Calculated properties

We ran GGA-PBEsol on monoclinic Y2Ga3Al3N8 (space group Pm) and found that its calculated band gap Eg is 2.22 eV.

We ran HSE06@PBE on monoclinic K2P4S7 (space group C2/c) and found that its calculated band gap Eg is 2.38 eV.

We ran HSE06@PBE on tetragonal CdSn5O6 (space group P4mm) (same cell size and shape as MgSn5O6) and found that its calculated band gap Eg is 0.47 eV.

We ran HSE03 on trigonal MgZnTe2 (space group P3m1) (-1.6% isotropic strain within the (0001) plane) and found that its calculated band gap Eg is 2.11 eV.

In experiments on unstrained BaTiO3 (P4mm), the band gap is 3.4 eV (bulk). When tetragonal BaTiO3 (space group P4mm) (+2% isotropic strain within the (001) plane) is calculated with GW (G0W0@PBE), the calculated band gap Eg is 3.24 eV.

When trigonal Cd3ZnSe2Te2 (space group P3m1) is calculated with mBJ, the calculated band gap Eg is 1.42 eV.

When Na2Pt (space group P63/mmc) (+1.5% biaxial strain in the (10-10) plane, other dimensions held) is calculated with HSE (remark: doubtful: the step to a band edge, which was taken from another method's bands, may not hold here), the calculated band gap Eg is 0.00 eV.

When rhombohedral Cu3TeS3Cl (space group R3m) (+1% isotropic strain within the (11-20) plane) is calculated with HSEsol, the calculated band gap Eg is 1.62 eV.

We ran PBE0 on hexagonal HgSnSeTe (space group P-6m2) (remark: doubtful: the run may have ended in a false, metastable or unconverged electronic or spin state) and found that its calculated band gap Eg is 0.55 eV.

When orthorhombic CuGaAl (space group Pmmm) is calculated with SCAN, the calculated band gap Eg is 0.00 eV.

We ran HSE06@PBE on monoclinic NaHSO4 (space group P21/c) (shear strain of +2.4% between the [100] and [010] directions) and found that its calculated band gap Eg is 7.78 eV.

We ran GGA-PBEsol on BaTeSe (space group Fmmm) (+0.5% biaxial strain in the (010) plane) and found that its calculated band gap Eg is 0.29 eV.